With transition-state theory on rev-vdW-DF2//r²SCAN+rVV10, we obtain for the reaction Hf(NMe2)4 → HfC8H24N4(H)* (in which the surface's O-H bond parts, with what it took from the surface in brackets; Hf(NMe2)4 = tetrakis(dimethylamido)hafnium) at a full inhibitor layer of butyltrihydroxysilane (bound by Si(nBu)(OH)3 + OH* → SiC4H11O3* + H2O; 4.2 per nm²), less one molecule per cell, on amorphous HfO2 with 6.7 OH/nm² (1.19 nm² cell, gas at 10 Pa) (remark: not checked against measurements; from a constrained structure, not a true saddle; one patch of a glass that a learned potential made; the reference layer relaxed to a lower form; with estimated vibrations) a log10[k(250 °C)/s⁻¹] for the adsorbed precursor state reacting of 6.1.

Calculations on the reaction HfCp(OMe)3 → Hf(C5H5)(OMe)2* + OMe* (HfCp(OMe)3 = (cyclopentadienyl)trimethoxohafnium) at a full inhibitor layer of aniline (bound by aniline → C6H6N* + ½ H2; 2.7 per nm²) on clean (110) surface of tungsten (1.48 nm² cell) with optB88-vdW//r²SCAN+rVV10 (remark: not checked against measurements; from a constrained structure, not a true saddle) yield an apparent barrier (transition state vs. separated reactants) of 2.07 eV, an activation barrier relative to the adsorbed state of 3.11 eV and a transition-state destabilization by the inhibitor (positive if raised), inhibited minus uninhibited surface at their respective best sites of 4.89 eV.

With optB88-vdW//r²SCAN+rVV10, we obtain for the reaction Hf(NMe2)4 → C8H23HfN4* + H* (by C-H scission, on the surface's metal atoms; Hf(NMe2)4 = tetrakis(dimethylamido)hafnium) at a full inhibitor layer of ethanol (bound by EtOH → C2H5O* + ½ H2; 7.8 per nm²), less one molecule per cell, on uncovered cubic TaN(100) in a distorted form (1.54 nm² cell) (remark: not checked against measurements; a product has no bond to the surface, and might desorb; its electronic state is in doubt; the ideal slab's distortion is peculiar to this cell) an energy of the adsorbed products relative to the separated reactants of 0.38 eV.

With r²SCAN+rVV10, we obtain for the reaction Ru(EtCp)2 → C14H17Ru* + H* (by C-H scission; Ru(EtCp)2 = bis(ethylcyclopentadienyl)ruthenium) at a full inhibitor layer of acetone (bound by acetone → C3H5O* + ½ H2; 4.4 per nm²), less one molecule per cell, on clean (0001) surface of ruthenium (1.57 nm² cell) (remark: not checked against measurements; the inhibitors move aside, over an unknown barrier) an energy of the adsorbed products relative to the separated reactants of -0.98 eV.

Calculations on the reaction Ru(CO)3(tmm·H)* + H2 → Ru(CO)2(tmm·H)(H2)* + CO on Si(100)-(2×1), with one H on each dimer atom, carrying the product of Si-H* + Ru(tmm)(CO)3 → Si-Ru(CO)3(tmm·H)* (1.18 nm² cell, gas at 10 Pa) with transition-state theory on r²SCAN+rVV10 (remark: not checked against measurements; from a constrained structure, not a true saddle; the precursor's own reaction is doubtful; with estimated vibrations) yield a log₁₀ of the net reaction rate per surface site (s⁻¹) at 150 °C, side reactions ignored of -13.7, a log₁₀ of the net reaction rate per surface site (s⁻¹) at 250 °C, side reactions ignored of -10.4, a log₁₀ of the net reaction rate per surface site (s⁻¹) at 350 °C, side reactions ignored of -8.2 and a log₁₀ of the net reaction rate per surface site (s⁻¹) at 450 °C, side reactions ignored of -6.6.

Calculations on an inhibitor layer of benzaldehyde (bound by benzaldehyde → benzaldehyde*) on bare TiN(100) (1.78 nm² cell, 0.6 molecules per nm²) with transition-state theory on optB88-vdW//r²SCAN+rVV10 (remark: r2SCAN+rVV10 missed its lab check on layers' densities and losses) yield a log10 k_des (k_des in s⁻¹) for desorption of the intact molecule at 150 °C of -1.8, a log10 k_des (k_des in s⁻¹) for desorption of the intact molecule at 250 °C of 2.2, a log10 k_des (k_des in s⁻¹) for desorption of the intact molecule at 350 °C of 4.9 and a log10 k_des (k_des in s⁻¹) for desorption of the intact molecule at 450 °C of 6.9.

With transition-state theory on rev-vdW-DF2//r²SCAN+rVV10, we obtain for the reaction O-H* + RuO4 → O-RuO3(OH)* at a full inhibitor layer of (dimethylamino)dimethyl(octyl)silane (bound by SiMe2(nOct)(NMe2) + H* → SiC10H23* + C2H7N; 2.8 per nm²), less one molecule per cell, on amorphous SiO2 with 4.1 OH/nm² (1.45 nm² cell, gas at 10 Pa) (remark: not checked against measurements; an unconfirmed saddle; one patch of a glass that a learned potential made; the reference layer relaxed to a lower form; the slab has a lower form; with estimated vibrations) a log10[k(250 °C)/s⁻¹] for the adsorbed precursor state reacting of 0.3.

With transition-state theory on optB88-vdW//r²SCAN+rVV10, we obtain for the reaction Ru(tmm)(CO)3 → Ru(tmm)(CO)2* + CO* (Ru(tmm)(CO)3 = tricarbonyl(trimethylenemethane)ruthenium) at a full inhibitor layer of pyridine (bound by pyridine → C5H4N* + ½ H2; 4.7 per nm²), less one molecule per cell, on clean (111) surface of copper (1.48 nm² cell, gas at 10 Pa) (remark: not checked against measurements; an unconfirmed saddle; the inhibitors move aside, over an unknown barrier; with estimated vibrations) a log10[k(250 °C)/s⁻¹] for the adsorbed precursor state reacting of -7.8, a base-10 logarithm of the reverse rate coefficient in s⁻¹ at 250 °C of 9.5 and a log10 of the one-way (forward) rate per site in s⁻¹ at 250 °C, with no reverse reaction of -15.1.

Calculations on the reaction O-[C4H12NSi]* + Ru(EtCp)2 → O-Ru(EtCp)* + [C4H12NSi]EtCp (Ru(EtCp)2 = bis(ethylcyclopentadienyl)ruthenium) at a full inhibitor layer of bis(dimethylamino)dimethylsilane (bound by SiMe2(NMe2)2 + H* → SiC4H12N* + C2H7N; 2.0 per nm²), less one molecule per cell, on amorphous MoO3 with an OH density of 4.1 nm⁻², as a model of native Mo oxide (1.46 nm² cell) with rev-vdW-DF2//r²SCAN+rVV10 (remark: not checked against measurements; one patch of a glass that a learned potential made) yield an energy of the adsorbed products relative to the separated reactants of 1.64 eV and a reaction energy including product desorption, relative to the separated reactants of 2.69 eV.

With transition-state theory on optB88-vdW//r²SCAN+rVV10, we obtain for H2 adsorbed on a full inhibitor layer of ethanol (bound by EtOH + OH* → C2H5O* + H2O; 4.7 per nm²) on amorphous Ta2O5 with 4.7 OH/nm² (1.27 nm² cell, gas at 10 Pa) (remark: r2SCAN+rVV10 missed its lab check on layers' densities and losses; one patch of a glass that a learned potential made; the slab has a lower form) a common logarithm of the fraction of sites occupied by the intact molecule at equilibrium at 250 °C, disregarding reactions of -7.3.

With transition-state theory on optB88-vdW//r²SCAN+rVV10, we obtain for H2O adsorbed on a full inhibitor layer of acetic acid (bound by AcOH → C2H3O2* + ½ H2; 7.2 per nm²) on clean (111) surface of platinum (1.67 nm² cell, gas at 10 Pa) (remark: r2SCAN+rVV10 missed its lab check on layers' densities and losses; includes a rearrangement of the surface) a common logarithm of the fraction of sites occupied by the intact molecule at equilibrium at 250 °C, disregarding reactions of -6.8.

With optB88-vdW//r²SCAN+rVV10, we obtain for the reaction O-H* + Ru(dmpd)2 → O-Ru(dmpd)* + Hdmpd (Ru(dmpd)2 = bis(2,4-dimethylpentadienyl)ruthenium) on amorphous Al2O3 with 7.2 OH/nm² (2.22 nm² cell) (remark: not checked against measurements; one patch of a glass that a learned potential made; the slab has a lower form) an energy of the adsorbed products relative to the separated reactants of -0.65 eV, a reaction energy including product desorption, relative to the separated reactants of 0.29 eV and a byproduct desorption energy, E_des of 0.94 eV.

Calculations on the reaction HfCp2Me2 → Hf(C5H5)2Me* + Me* (HfCp2Me2 = bis(cyclopentadienyl)dimethylhafnium) on bare Mo(110) (1.12 nm² cell) with r²SCAN+rVV10 (remark: other bonds change too) yield a Bader net atomic charge of the reacting Mo at the saddle point of 0.10 e, a Bader net atomic charge of the reacting Hf at the saddle point of 1.86 e and a Bader net atomic charge of the reacting C at the saddle point of -0.53 e.

With transition-state theory on HSE06-D3(BJ)//r²SCAN+rVV10, we obtain for the reaction N-H* + MoO2Cl2 → N-MoO2Cl* + HCl at a full inhibitor layer of octylphosphonic acid (bound by OctPO3H2 + NH2* → PC8H18O3* + NH3; 4.3 per nm²) on a-Si3N4 with an areal density of 4.3 per nm² for NH2 and 4.3 per nm² for NH (1.16 nm² cell, gas at 10 Pa) (remark: not checked against measurements; from a constrained structure, not a true saddle; its edge-sharing tetrahedra may be unusually reactive; one patch of a glass that a learned potential made; other bonds change too; the slab has a lower form; the true top may be higher; with estimated vibrations) an Arrhenius activation energy of the reaction from the adsorbed state at 400 °C of 1.57 eV, a log10[k(400 °C)/s⁻¹] for the adsorbed precursor state reacting of 0.6 and a log10 of the reaction probability at 400 °C of -13.6.